DFT results

FeTm3Si3 [C2/m, #12]; DFT (r2SCAN); mean Bader basin volume (Tm) 16.2 Å³; mean Bader basin volume (Fe) 15.4 Å³; mean Bader basin volume (Si) 23.1 Å³
Mn2Nb6Ti [C2/m, #12]; DFT (r2SCAN); volume 16.9 Å³/atom